* WC-type niobium(III) nitride [P-6m2, no. 187]: revPBE (remark: doubtful: it includes the strain energy of another functional's geometry) formation energy per atom -1.21 eV/atom; vs expt.: NbN (hexagonal): formation enthalpy = -55.9 kcal/mol (298 K)
* NiRuAl2 [P4/mmm, no. 123]: DFT (r2SCAN) formation energy per atom -0.74 eV/atom